First-principles data

According to r2SCAN+U, BiCu2O4 in Fddd has a resistivity times mean free path along worst axis of 85.3 ×10⁻¹⁶ Ω m².
According to DFT-r2SCAN, Y2Rh3CuGe4 in P-4m2, No. 115 has a resistivity times mean free path along worst axis of 24.3 ×10⁻¹⁶ Ω m².
At the DFT-r2SCAN level, PdPt6Ge in Fmmm, No. 69 shows a resistivity times mean free path along worst axis of 11.9 ×10⁻¹⁶ Ω m².
According to DFT-r2SCAN, Y3C in R-3m has a resistivity times mean free path along worst axis of 78.9 ×10⁻¹⁶ Ω m² and a spin polarisation of current of 57 %.
At the DFT-r2SCAN level, Na3PaHf2S6 in C2/m, No. 12 shows a resistivity times mean free path along worst axis of 210 ×10⁻¹⁶ Ω m².
At the DFT-r2SCAN level, Ca2Au4InGa3 in P-4m2, No. 115 shows a resistivity times mean free path along worst axis of 23.8 ×10⁻¹⁶ Ω m².
At the DFT-r2SCAN level, CuTi4N3 in P63/mmc shows a resistivity times mean free path along worst axis of 19.9 ×10⁻¹⁶ Ω m².
At the r2SCAN+rVV10 level, Ag2RhBr6 in P-31m, No. 162 shows a resistivity times mean free path along worst axis of 43.4 ×10⁻¹⁶ Ω m² and a spin polarisation of current of -79 %.
At the DFT-r2SCAN level, DyIr3B2 in P6/mmm, No. 191 shows a resistivity times mean free path along worst axis of 25.6 ×10⁻¹⁶ Ω m².
At the DFT-r2SCAN level, NbW2 in Fmmm shows a resistivity times mean free path along worst axis of 9.97 ×10⁻¹⁶ Ω m².
According to r2SCAN+U, Mn3Fe(PO4)6 in R3 has a resistivity times mean free path along worst axis of 135 ×10⁻¹⁶ Ω m² and a spin polarisation of current of 100 %.
According to DFT-r2SCAN, YCoZn2 in Cmcm, No. 63 has a resistivity times mean free path along worst axis of 33.0 ×10⁻¹⁶ Ω m².